SnLiSbS4 (Imma, no. 74) by r2SCAN → density-of-states mass of conduction electrons 0.51 mₑ, NC (300 K) 9.1e+18 per cm³, energy difference between the first and second conduction bands 0.10 eV, hole effective mass mh* 1.1 mₑ, mdh* 1.5 mₑ, Nv at 300 K 4.8e+19 per cm³
Co2HTeO6 (P1, no. 1) by r2SCAN+U → density-of-states mass of conduction electrons 12 mₑ, NC (300 K) 1.1e+21 per cm³, ΔE to next CB (same spin) 0.01 eV, hole effective mass mh* 21 mₑ, mdh* 23 mₑ, Nv at 300 K 2.7e+21 per cm³
Sr3DyRhO6 (R-3c) by r2SCAN → density-of-states mass of conduction electrons 13 mₑ, NC (300 K) 1.2e+21 per cm³, energy difference between the first and second conduction bands 0.00 eV, hole effective mass mh* 5.0 mₑ, mdh* 9.6 mₑ, Nv at 300 K 7.4e+20 per cm³
NaBS4O14 (P2_1/c, no. 14) by r2SCAN → density-of-states mass of conduction electrons 0.80 mₑ, NC (300 K) 1.8e+19 per cm³, energy difference between the first and second conduction bands 0.47 eV, hole effective mass mh* 34 mₑ, mdh* 17 mₑ, Nv at 300 K 1.8e+21 per cm³